Relaxed structures from a DFT study of Si substituting for Hf at the (-111) twin boundary in monoclinic HfO2

They can include metastable forms and reference structures, such as a clean host or a free molecule. Learned potentials proposed many of the starting structures, and made any amorphous part.

A periodic cell (120 Hf and 240 O atoms), relaxed in r2SCAN:
360
Lattice="10.2331 -6.5272 0 9.9524 6.5272 0 3.0351 1.2752 31.4417" pbc="T T T"
O 6.117 -0.462 0.121
O 12.845 -0.46 0.121
O 9.341 6.067 0.122
O 7.753 -3.903 0.352
O 4.247 2.625 0.351
O 10.975 2.625 0.352
O 17.466 -1.744 0.549
O 4.009 -1.744 0.552
O 10.737 -1.744 0.551
Hf 4.182 0.416 0.605
Hf 10.911 0.416 0.604
Hf 17.64 0.417 0.606
Hf 6.017 -2.552 0.818
Hf 12.745 -2.551 0.817
Hf 9.241 3.976 0.817
Hf 9.534 -3.244 1.212
Hf 6.03 3.283 1.209
Hf 12.758 3.283 1.211
O 11.455 -4.112 1.314
Hf 1.005 0.373 1.331
Hf 7.733 0.373 1.328
Hf 14.462 0.373 1.33
O 7.951 2.415 1.314
O 14.679 2.415 1.315
O 7.948 -1.787 1.661
O 14.677 -1.787 1.66
O 11.173 4.74 1.661
O 9.254 -5.261 1.914
O 5.749 1.266 1.91
O 12.478 1.266 1.911
O 2.967 0.454 2.229
O 9.696 0.453 2.228
O 16.425 0.454 2.23
O 5.745 -2.106 2.875
O 12.473 -2.106 2.873
O 8.968 4.423 2.872
O 9.694 -2.938 3.255
O 6.188 3.589 3.253
O 12.918 3.588 3.255
O 0.771 0.162 3.5
O 7.499 0.161 3.498
O 14.228 0.162 3.499
Hf 7.682 -2.026 3.785
Hf 14.411 -2.025 3.783
Hf 10.906 4.502 3.784
O 7.524 -4.064 3.911
O 4.017 2.463 3.907
O 10.747 2.462 3.908
Hf 9.473 -4.981 4.06
Hf 5.966 1.544 4.053
Hf 12.696 1.544 4.057
Hf 2.724 0.903 4.229
Hf 9.454 0.901 4.226
Hf 16.183 0.902 4.23
O 4.67 0.015 4.398
O 11.399 0.014 4.398
O 18.13 0.016 4.402
Hf 4.486 -2.017 4.483
Hf 11.214 -2.019 4.481
Hf 7.709 4.511 4.481
O 11.443 -4.209 4.796
O 7.941 2.318 4.79
O 14.671 2.318 4.795
O 9.222 -1.125 4.992
O 15.951 -1.123 4.99
O 12.447 5.402 4.992
O 6.409 -1.912 5.378
O 13.137 -1.913 5.374
O 9.632 4.612 5.375
O 5.762 1.996 6.043
O 12.493 1.993 6.048
O 9.266 -4.532 6.055
O 2.956 1.177 6.417
O 9.686 1.174 6.413
O 16.419 1.177 6.42
O 10.966 -2.246 6.631
O 7.462 4.284 6.629
O 14.193 4.279 6.633
Hf 7.702 2.088 6.933
Hf 14.433 2.09 6.94
Hf 11.199 -4.439 6.95
O 7.512 0.053 7.062
O 14.24 0.056 7.059
O 10.734 6.579 7.052
Hf 2.729 -0.839 7.186
Hf 9.458 -0.841 7.187
Hf 16.19 -0.836 7.191
Hf 6.216 -1.503 7.382
Hf 12.942 -1.498 7.375
Hf 9.435 5.029 7.378
O 8.161 -2.395 7.508
O 14.888 -2.391 7.506
O 11.383 4.134 7.505
Hf 4.465 2.101 7.622
Hf 11.193 2.099 7.624
Hf 17.931 2.097 7.64
O 4.708 -0.094 7.932
O 11.431 -0.093 7.933
O 18.166 -0.092 7.944
O 12.713 -3.51 8.149
O 9.207 3.012 8.143
O 15.941 3.008 8.16
O 9.912 -4.344 8.539
O 6.405 2.199 8.509
O 13.133 2.205 8.52
O 2.531 -0.424 9.184
O 9.265 -0.437 9.194
O 15.996 -0.421 9.186
O 6.454 -1.222 9.579
O 13.171 -1.212 9.566
O 9.675 5.31 9.569
O 4.227 1.874 9.765
O 10.952 1.866 9.766
O 17.689 1.865 9.79
Hf 4.447 -0.32 10.079
Hf 11.182 -0.332 10.083
Hf 17.933 -0.312 10.105
O 10.992 -2.362 10.181
O 7.496 4.178 10.179
O 14.232 4.176 10.182
Hf 12.944 -3.235 10.33
Hf 9.444 3.281 10.328
Hf 16.174 3.281 10.343
Hf 6.199 2.645 10.495
Hf 12.925 2.653 10.504
Hf 9.707 -3.915 10.561
O 8.143 1.717 10.644
O 11.666 -4.798 10.667
O 14.868 1.733 10.657
Hf 7.99 -0.321 10.785
Hf 14.72 -0.31 10.768
Hf 11.2 6.22 10.783
O 8.17 -2.512 11.089
O 14.905 -2.499 11.062
O 11.395 4.025 11.063
O 5.968 0.596 11.302
O 12.706 0.612 11.3
O 19.447 0.579 11.36
O 3.199 -0.227 11.687
O 9.931 -0.231 11.704
O 16.636 -0.2 11.675
O 12.706 -2.72 12.314
O 9.205 3.696 12.32
O 15.94 3.68 12.364
O 6.404 2.895 12.642
O 9.908 -3.616 12.687
O 13.15 2.966 12.681
O 7.712 -0.557 12.896
O 14.455 -0.54 12.896
O 10.973 5.97 12.885
Hf 14.653 -2.707 13.239
O 10.963 1.774 13.249
Hf 11.151 3.812 13.245
Hf 7.964 -2.742 13.251
Hf 6.116 0.878 13.333
Hf 12.88 0.907 13.327
O 17.723 1.744 13.329
O 4.203 1.776 13.297
Hf 19.659 0.825 13.533
Hf 2.889 0.229 13.742
Hf 16.396 0.2 13.73
Hf 9.649 0.23 13.752
Hf 11.484 -2.713 13.922
O 18.305 -0.695 13.869
Hf 7.948 3.745 13.912
O 4.891 -0.618 13.981
Hf 14.731 3.781 13.964
O 11.552 -4.809 14.117
O 11.678 -0.543 14.056
O 7.873 1.531 14.241
O 14.627 1.567 14.247
O 16.236 -1.901 14.448
O 9.554 -1.83 14.442
O 12.697 4.667 14.577
O 6.672 -2.467 14.819
O 13.39 -2.491 14.807
O 9.851 3.926 14.776
O 20.415 -0.184 15.396
O 16.556 1.039 15.615
O 9.797 1.097 15.61
O 2.975 0.881 15.676
O 5.793 2.069 15.865
O 12.592 2.086 15.927
O 19.242 2.209 15.866
O 7.893 3.446 16.131
O 11.418 -3.069 16.157
O 14.742 3.36 16.203
O 8.021 -0.778 16.307
O 14.745 -0.834 16.3
Hf 11.292 -5.148 16.395
Hf 14.622 1.216 16.446
Hf 7.845 1.298 16.44
Hf 9.463 -2.269 16.615
Hf 16.189 -2.322 16.601
Hf 12.877 4.1 16.643
Hf 9.327 4.923 16.64
Hf 6.218 -1.693 16.835
Hf 12.91 -1.706 16.819
O 4.235 -0.887 17.01
O 10.925 -0.813 17.012
O 17.643 -0.82 17.001
Hf 4.359 1.198 17.112
Hf 11.112 1.203 17.095
Hf 17.861 1.244 17.115
O 10.921 3.75 17.317
O 14.321 -3.142 17.401
O 17.569 3.428 17.431
O 6.306 0.349 17.648
O 13.05 0.315 17.646
O 19.844 0.363 17.701
O 12.573 -5.255 18.026
O 15.844 1.347 18.038
O 9.114 1.45 18.018
O 9.827 -2.833 18.587
O 13.077 3.636 18.614
O 6.31 3.683 18.577
O 12.618 -2.004 18.961
O 9.106 4.545 18.968
O 15.851 4.535 18.988
O 11.316 1.479 19.213
O 4.576 1.439 19.251
O 18.047 1.451 19.269
Hf 14.597 -2.893 19.54
Hf 11.079 3.672 19.508
Hf 7.87 -2.884 19.555
O 8.082 -0.828 19.577
O 14.796 -0.846 19.603
O 11.302 5.682 19.656
Hf 6.106 0.04 19.79
Hf 12.837 0.041 19.779
Hf 19.561 0.025 19.785
Hf 2.607 0.722 19.984
Hf 9.344 0.735 19.97
Hf 16.075 0.711 19.989
Hf 11.102 -2.906 20.199
O 7.387 1.591 20.164
O 14.118 1.579 20.184
O 20.84 1.594 20.194
Hf 7.608 3.634 20.18
Hf 14.335 3.62 20.228
O 10.87 -0.696 20.5
O 17.586 -0.721 20.519
O 14.087 5.806 20.521
O 13.086 -3.788 20.747
O 9.587 2.743 20.738
O 16.308 2.733 20.757
O 15.891 -2.968 21.1
O 9.163 -2.943 21.113
O 12.376 3.561 21.101
O 6.325 -0.449 21.77
O 13.049 -0.448 21.768
O 19.773 -0.441 21.786
O 9.116 0.415 22.134
O 15.848 0.412 22.154
O 12.343 6.944 22.163
O 11.34 -2.687 22.357
O 7.836 3.836 22.351
O 14.561 3.835 22.369
Hf 11.103 -0.5 22.659
Hf 17.835 -0.503 22.67
O 4.57 1.54 22.744
O 11.294 1.539 22.744
O 18.025 1.542 22.748
Hf 14.324 6.028 22.669
Hf 12.846 -4.095 22.933
Hf 9.341 2.433 22.924
Hf 16.072 2.428 22.941
Hf 9.371 -3.444 23.1
Hf 5.869 3.084 23.088
Hf 12.587 3.084 23.089
O 14.145 -2.553 23.277
O 10.636 3.975 23.282
O 17.366 3.975 23.285
Hf 7.612 -0.509 23.359
Hf 14.336 -0.512 23.359
Hf 10.832 6.018 23.363
O 7.375 1.677 23.658
O 14.1 1.677 23.663
O 20.83 1.682 23.667
O 9.594 -1.423 23.873
O 16.324 -1.431 23.877
O 12.817 5.098 23.877
O 12.388 -0.566 24.248
O 5.664 -0.563 24.251
O 19.117 -0.562 24.259
O 13.054 -4.582 24.918
O 9.547 1.943 24.913
O 16.277 1.939 24.921
O 5.631 2.768 25.273
O 12.357 2.77 25.274
O 19.086 2.771 25.276
O 7.848 -0.295 25.509
O 14.575 -0.296 25.508
O 11.072 6.233 25.513
O 11.329 -2.601 25.834
Hf 7.609 1.888 25.826
Hf 14.335 1.888 25.828
Hf 21.066 1.888 25.831
O 7.826 3.925 25.837
O 14.554 3.925 25.835
Hf 9.369 -1.736 26.046
Hf 16.098 -1.738 26.044
Hf 12.593 4.79 26.045
Hf 5.879 -1.056 26.236
Hf 12.607 -1.056 26.235
Hf 19.336 -1.056 26.24
O 10.637 -0.178 26.427
O 17.364 -0.178 26.432
O 13.861 6.349 26.427
Hf 4.117 1.871 26.483
Hf 10.842 1.871 26.48
Hf 17.572 1.87 26.487
O 14.124 -2.471 26.753
O 10.619 4.057 26.755
O 17.347 4.057 26.756
O 6.089 0.974 27.058
O 12.816 0.973 27.057
O 19.544 0.975 27.06
O 12.388 -4.698 27.438
O 8.882 1.828 27.435
O 15.61 1.829 27.438
O 9.619 -2.415 27.977
O 16.347 -2.416 27.977
O 12.844 4.112 27.977
O 12.397 -1.379 28.372
O 8.893 5.148 28.376
O 15.621 5.149 28.374
O 4.355 2.075 28.617
O 11.083 2.075 28.616
O 17.811 2.075 28.619
Hf 14.309 -2.269 28.914
Hf 10.805 4.257 28.916
Hf 17.533 4.258 28.916
O 7.79 -0.202 28.997
O 14.518 -0.202 28.997
O 11.014 6.325 28.997
Hf 5.797 0.661 29.197
Hf 12.525 0.661 29.196
Hf 19.255 0.66 29.2
Hf 9.225 1.249 29.407
Hf 15.953 1.248 29.408
Hf 22.682 1.249 29.408
Hf 10.848 -2.315 29.574
Hf 17.575 -2.316 29.574
Hf 14.071 4.212 29.574
O 10.696 -0.242 29.724
O 17.423 -0.242 29.726
O 13.919 6.285 29.725
O 7.273 2.054 29.859
O 14.001 2.054 29.859
O 20.73 2.054 29.86
O 12.874 -3.11 30.182
O 9.37 3.416 30.183
O 16.097 3.418 30.184
O 8.902 -2.112 30.398
O 15.629 -2.112 30.397
O 12.126 4.415 30.398
O 5.308 1.439 31.204
O 12.037 1.438 31.203
O 18.766 1.439 31.205

A periodic cell (119 Hf, 240 O and 1 Si atoms), relaxed in r2SCAN:
360
Lattice="10.2331 -6.5272 0 9.9524 6.5272 0 3.0351 1.2752 31.4417" pbc="T T T"
O 1.64 0.704 0.077
O 8.369 0.703 0.078
O 15.095 0.704 0.076
O 10.002 -2.737 0.306
O 6.495 3.788 0.306
O 13.224 3.789 0.306
O 6.264 -0.58 0.51
O 12.99 -0.58 0.509
O 9.487 5.948 0.511
Hf 9.94 -4.946 0.558
Hf 6.435 1.581 0.56
Hf 13.162 1.58 0.559
Hf 8.27 -1.387 0.775
Hf 14.997 -1.388 0.771
Hf 11.494 5.14 0.773
Hf 5.058 -2.079 1.162
Hf 11.787 -2.079 1.167
Hf 8.283 4.446 1.16
O 6.981 -2.947 1.272
O 13.709 -2.947 1.27
Hf 3.258 1.539 1.285
Hf 9.987 1.538 1.286
Hf 16.713 1.539 1.282
O 10.206 3.58 1.271
O 3.478 -0.621 1.614
O 10.206 -0.622 1.619
O 16.934 -0.621 1.611
O 11.508 -4.096 1.867
O 8.005 2.432 1.867
O 14.732 2.433 1.865
O 8.728 -4.902 2.182
O 5.224 1.621 2.184
O 11.953 1.622 2.185
O 8.007 -0.94 2.833
O 14.734 -0.939 2.827
O 11.233 5.588 2.829
O 5.227 -1.768 3.208
O 11.957 -1.771 3.211
O 8.452 4.759 3.206
O 3.033 1.33 3.456
O 9.76 1.33 3.457
O 16.488 1.331 3.452
Hf 3.222 -0.855 3.739
Hf 9.946 -0.855 3.743
Hf 16.676 -0.857 3.733
O 9.787 -2.893 3.87
O 6.284 3.632 3.864
O 13.01 3.632 3.867
Hf 11.738 -3.813 4.013
Hf 8.233 2.717 4.012
Hf 14.96 2.715 4.009
Hf 8.494 -4.453 4.177
Hf 4.994 2.07 4.185
Hf 11.717 2.072 4.185
O 6.937 1.185 4.349
O 10.438 -5.341 4.351
Hf 6.748 -0.846 4.439
Hf 13.479 -0.848 4.438
O 13.665 1.185 4.354
Hf 9.975 5.678 4.434
O 6.988 -3.035 4.745
O 10.205 3.49 4.748
O 13.717 -3.04 4.751
O 11.489 0.044 4.949
O 18.217 0.049 4.942
O 4.761 0.046 4.952
O 8.674 -0.729 5.34
O 15.405 -0.745 5.324
O 11.902 5.795 5.331
O 11.544 -3.369 6.004
O 8.03 3.157 6.006
O 14.769 3.175 5.997
O 8.733 -4.169 6.375
O 5.24 2.342 6.377
O 11.956 2.348 6.37
O 6.511 -1.067 6.589
O 13.244 -1.079 6.593
O 9.732 5.454 6.581
Hf 6.754 -3.26 6.891
Hf 13.489 -3.266 6.895
Hf 9.968 3.266 6.904
O 3.067 1.23 7.044
O 9.788 1.23 7.026
O 16.512 1.229 7.002
Hf 11.731 0.336 7.149
Hf 18.462 0.334 7.131
Hf 5.013 0.338 7.158
Hf 1.762 -0.327 7.333
Hf 8.488 -0.315 7.339
Hf 15.226 -0.333 7.325
O 3.711 -1.216 7.458
O 10.424 -1.216 7.461
O 17.165 -1.221 7.451
Hf 10.246 -3.25 7.581
Hf 6.763 3.267 7.603
Hf 13.469 3.279 7.57
O 10.49 -5.447 7.881
O 6.986 1.079 7.915
O 13.716 1.087 7.865
O 15.006 -2.358 8.118
O 8.257 -2.317 8.117
O 11.49 4.188 8.094
O 12.185 -3.132 8.465
O 8.681 3.381 8.48
O 15.415 3.377 8.469
O 18.263 0.749 9.127
O 4.845 0.711 9.177
O 11.553 0.703 9.152
O 2.008 -0.049 9.529
O 15.45 -0.045 9.508
O 8.719 0.029 9.601
O 10.006 -3.503 9.712
O 13.237 3.048 9.707
O 6.547 3.011 9.78
Hf 20.185 0.849 10.027
Hf 13.485 0.852 9.998
Hf 6.746 0.864 10.087
O 9.785 5.346 10.074
O 6.558 -1.169 10.161
O 13.303 -1.185 10.187
Hf 8.506 -2.062 10.292
Hf 15.226 -2.082 10.297
Hf 11.72 4.446 10.284
Hf 11.989 -2.725 10.458
Hf 8.505 3.838 10.525
Hf 15.213 3.821 10.457
O 13.926 -3.657 10.567
O 10.407 2.882 10.579
O 17.163 2.907 10.602
Hf 3.538 0.845 10.742
Hf 16.997 0.862 10.717
Hf 10.31 0.851 10.81
O 10.457 -1.37 10.996
O 17.132 -1.315 10.994
O 13.676 5.191 11.026
O 15.004 1.776 11.244
O 11.758 -4.773 11.26
O 18.916 0.943 11.627
O 12.271 1.015 11.597
O 8.292 1.771 11.568
O 5.481 1.01 11.685
O 15.035 -1.821 12.339
O 8.274 -1.661 12.299
O 11.484 4.832 12.296
O 8.741 4.399 12.496
O 12.202 -2.477 12.611
O 15.421 4.088 12.612
O 10.23 0.462 12.846
O 3.271 0.596 12.859
O 16.72 0.604 12.851
O 9.998 -3.636 13.219
Hf 10.23 -1.575 13.204
Hf 16.991 -1.529 13.183
O 13.237 2.904 13.215
Hf 13.409 4.947 13.195
Hf 11.902 -4.485 13.293
Si 8.123 1.943 13.255
Hf 15.142 2.077 13.287
O 6.747 2.905 13.327
Hf 12.016 1.234 13.665
Hf 5.192 1.358 13.732
Hf 18.634 1.372 13.702
O 7.317 0.609 13.842
Hf 7.057 -1.613 13.906
O 13.95 0.503 13.887
O 20.632 0.519 13.915
Hf 10.175 4.97 13.888
Hf 13.803 -1.674 13.954
O 9.423 2.487 14.121
O 13.681 -3.844 14.185
O 16.91 2.732 14.16
O 11.872 -0.798 14.443
O 5.157 -0.657 14.376
O 18.504 -0.684 14.463
O 12.158 5.196 14.745
O 8.929 -1.382 14.769
O 15.678 -1.359 14.774
O 11.85 2.282 15.395
O 5.338 2.224 15.567
O 18.766 2.177 15.573
O 14.748 3.21 15.73
O 11.578 -3.343 15.795
O 10.162 4.546 16.012
O 6.934 -1.985 16.1
O 13.694 -1.989 16.138
O 8.029 3.362 16.118
O 3.527 0.327 16.222
O 10.233 0.294 16.27
O 16.942 0.344 16.267
Hf 9.938 2.375 16.315
Hf 13.596 -4.135 16.405
Hf 16.805 2.4 16.397
Hf 4.989 -1.168 16.547
Hf 11.698 -1.184 16.552
Hf 18.419 -1.145 16.607
Hf 11.637 5.941 16.736
Hf 8.41 -0.596 16.786
Hf 15.13 -0.552 16.786
O 6.419 0.281 16.925
O 13.112 0.326 16.852
O 19.917 0.279 16.953
Hf 13.249 2.368 16.962
Hf 10.136 -4.185 17.057
Hf 6.592 2.363 17.12
O 13.062 4.541 17.331
O 9.847 -2.015 17.362
O 16.514 -1.94 17.433
O 12.061 -5.063 17.598
O 8.503 1.42 17.598
O 15.212 1.509 17.569
O 11.264 2.466 17.9
O 4.581 2.479 18.006
O 18.039 2.485 17.986
O 12.049 -1.694 18.537
O 15.264 4.824 18.52
O 8.525 4.89 18.587
O 8.109 -0.886 18.917
O 14.799 -0.822 18.93
O 11.342 5.651 18.907
O 13.484 2.578 19.137
O 10.313 -3.959 19.212
O 6.806 2.585 19.252
Hf 10.087 -1.771 19.488
Hf 16.8 -1.728 19.52
Hf 13.305 4.761 19.47
O 3.564 0.282 19.568
O 10.278 0.279 19.557
O 16.989 0.309 19.561
Hf 11.833 -5.37 19.733
Hf 8.321 1.157 19.742
Hf 15.017 1.192 19.717
Hf 18.282 1.848 19.932
Hf 11.537 1.859 19.877
Hf 4.825 1.849 19.953
O 13.101 -3.808 20.126
Hf 6.584 -1.776 20.146
O 9.594 2.722 20.092
O 16.319 2.725 20.113
Hf 13.311 -1.765 20.154
Hf 9.813 4.764 20.156
O 6.349 0.403 20.468
O 13.062 0.437 20.462
O 19.812 0.414 20.472
O 8.569 -2.665 20.699
O 15.285 -2.645 20.703
O 11.795 3.86 20.685
O 14.597 4.672 21.043
O 11.377 -1.836 21.058
O 18.111 -1.827 21.077
O 8.537 0.7 21.727
O 15.255 0.705 21.713
O 21.996 0.697 21.727
O 4.609 1.555 22.106
O 11.328 1.555 22.088
O 18.062 1.552 22.098
O 6.825 -1.553 22.304
O 13.551 -1.546 22.313
O 10.06 4.974 22.314
Hf 6.597 0.638 22.621
Hf 13.313 0.645 22.606
Hf 20.052 0.638 22.618
O 10.291 -3.849 22.706
O 6.783 2.68 22.706
O 13.514 2.68 22.703
Hf 8.338 -2.957 22.881
Hf 15.064 -2.951 22.887
Hf 11.563 3.565 22.873
Hf 11.588 -2.304 23.05
Hf 14.813 4.223 23.042
Hf 8.087 4.222 23.055
O 9.633 -1.41 23.224
O 16.359 -1.408 23.231
O 12.861 5.115 23.219
Hf 3.099 0.628 23.314
Hf 9.834 0.633 23.311
Hf 16.547 0.632 23.303
O 13.101 -3.705 23.618
O 9.596 2.818 23.618
O 16.325 2.821 23.615
O 5.088 -0.288 23.826
O 11.811 -0.283 23.827
O 18.543 -0.286 23.828
O 7.887 0.574 24.204
O 14.609 0.578 24.199
O 21.344 0.574 24.205
O 15.279 -3.434 24.873
O 11.775 3.094 24.867
O 18.503 3.094 24.87
O 11.361 -2.608 25.229
O 7.858 3.918 25.232
O 14.586 3.919 25.226
O 3.347 0.852 25.462
O 10.075 0.853 25.461
O 16.8 0.853 25.456
Hf 13.343 -3.49 25.782
O 6.831 -1.453 25.793
O 13.558 -1.453 25.79
Hf 9.84 3.038 25.781
Hf 16.567 3.036 25.779
O 10.053 5.074 25.793
Hf 11.599 -0.586 25.998
Hf 18.325 -0.585 25.995
Hf 14.824 5.939 25.997
Hf 8.109 0.093 26.191
Hf 14.836 0.095 26.185
Hf 11.332 6.62 26.192
Hf 9.847 -3.506 26.436
O 6.139 0.973 26.379
O 12.867 0.973 26.379
O 19.595 0.973 26.379
Hf 6.344 3.021 26.438
Hf 13.072 3.022 26.434
O 9.629 -1.318 26.711
O 16.356 -1.317 26.708
O 12.852 5.208 26.709
O 11.824 -4.402 27.012
O 8.321 2.124 27.013
O 15.048 2.126 27.01
O 14.621 -3.547 27.391
O 11.117 2.98 27.39
O 17.844 2.979 27.39
O 11.855 -1.257 27.933
O 18.582 -1.255 27.932
O 15.079 5.271 27.933
O 7.908 -0.223 28.329
O 14.636 -0.222 28.326
O 11.131 6.304 28.329
O 10.096 -3.295 28.571
O 6.593 3.232 28.57
O 13.32 3.232 28.57
Hf 9.824 -1.111 28.873
Hf 16.55 -1.11 28.869
Hf 13.047 5.416 28.872
O 3.299 0.956 28.956
O 10.03 0.956 28.956
O 16.756 0.957 28.955
Hf 14.767 1.819 29.149
Hf 8.04 1.819 29.151
Hf 21.495 1.819 29.151
Hf 4.738 2.408 29.363
Hf 11.467 2.407 29.363
Hf 18.194 2.407 29.362
Hf 13.089 -1.156 29.528
Hf 9.582 5.371 29.528
Hf 16.312 5.371 29.528
O 6.21 0.918 29.681
O 12.939 0.918 29.68
O 19.666 0.918 29.681
O 13.021 -3.312 29.812
O 9.518 3.215 29.811
O 16.245 3.216 29.811
O 15.118 -1.951 30.138
O 8.39 -1.949 30.144
O 11.614 4.58 30.145
O 11.146 -0.951 30.355
O 17.873 -0.952 30.353
O 14.369 5.576 30.354
O 7.56 2.599 31.159
O 14.287 2.599 31.159
O 21.016 2.599 31.158
